DFT results

r2SCAN+rVV10 gives Cl9 K3 Sb2 (P321, no. 150) a net magnetic moment of 0.00 μB per atom. HSEsol predicts that Mg1 O5 Te2 (P4<sub>2</sub>/nbc, no. 133) has a net magnetic moment of 0.00 μB per atom. HSE06+D3 predicts that Bi2 O6 Ti1 Zn1 (Amm2, no. 38) has a net magnetic moment of 0.00 μB per atom. r2SCAN predicts that Fe3 Mo2 Nb2 (P6/mmm, no. 191) has a net magnetic moment of 0.00 μB per atom.